First-principles data

Q: What does r2SCAN with HSE06 band edges give for antisite Sn on the Ca sublattice (SnCa) in orthorhombic CaSnO3?
A: The number of unpaired spins in charge state +2 is 0.00, the number of unpaired spins in charge state +1 is 1 and the number of unpaired spins in charge state 0 is 0.00.

Task: estimate the DFT (r2SCAN) result for a single Ru ↔ Si site swap in Ru5Si3 [Pbam] (charge: 0).
Answer: antisite pair formation energy (nearby sites) 1.01 eV

Q: What does hybrid DFT (HSE06) give for Zr on In's site next to a vacancy of In in bixbyite In2O3 [Ia-3]?
A: The pairing energy for Zr(In) (q = +1) + V(In) (q = -3) → (Zr(In)–V(In)) (q = -2) (isolated defects minus complex) is 1.53 eV.

Q: What does DFT (r2SCAN) give for the (111) surface of Co2FeAl [Fm-3m] (ending in half a plane of Co over Al and, on the other side, ending in half a plane of Co over Fe)?
A: The surface energy averaged over both terminations is 2.90 J m-2 and the average of the principal surface stresses (mean of both faces, tension positive) is 1.4 N/m.